Computed values

compound, space group, case, functional, remark, isotropic ¹⁷⁷Hf hyperfine coupling a [MHz], axial ¹⁷⁷Hf hyperfine coupling b (A∥ = a + 2b) [MHz]
monoclinic hafnia, "P2₁/c, monoclinic", "Al_{Hf}–V_{O}, charge +2, spin 1/2, on the O site with 3 Hf at a mean 2.08 Å, about C1 symmetry, nucleus: Hf with 6 O at 2.02 to 2.18 Å, 2.13 Å from the atom with the most spin", DD-PBE0 on HSE06 geometries, the isotropic part lacks core polarization, -22.1, -0.77